Calculated properties

Within LAK on r²SCAN geometries, rutile GeO2 (P42/mnm) with W on 6.25% of the Ge sites (2.2×10²¹ cm⁻³) (periodic array of neutral dopants, at the undoped r2SCAN lattice, site symmetry mmm, no spin-orbit coupling) (remark: not checked against measurements; another form is close in energy, and other methods may prefer it) is found to have a theoretical mean energy of the second-lowest majority-spin W d level in the gap (above the valence band edge) of 2.87 eV, a theoretical bottom of the second-lowest majority-spin W d level in the gap (above the valence band edge) of 2.77 eV, a theoretical top of the second-lowest majority-spin W d level in the gap (above the valence band edge) of 2.93 eV, a filling of the second-lowest majority-spin W d level in the gap of 100 % and a share on W of the second-lowest majority-spin W d level in the gap of 70 %.